First-principles data

formula & symmetry & method & result \\
\hline
calcite LuBO3 & R-3c & G0W0 with the Bethe-Salpeter equation (from r2SCAN) & G0W0-BSE energy of the first direct exciton 7.04 eV \\
alpha-LiGaO2 & - & G0W0 with the Bethe-Salpeter equation (from r2SCAN) & G0W0-BSE energy of the first direct exciton 6.65 eV; computed excitonic binding energy entering the optical bandgap 0.44 eV \\
AgAl3S5 & P1 & G0W0 with the Bethe-Salpeter equation (from r2SCAN) & G0W0-BSE energy of the first direct exciton 4.12 eV; computed excitonic binding energy entering the optical bandgap 0.29 eV \\
Y(BH4)Br2 & I222 & G0W0 with the Bethe-Salpeter equation (from r2SCAN) & G0W0-BSE energy of the first direct exciton 5.00 eV; computed excitonic binding energy entering the optical bandgap 1.03 eV \\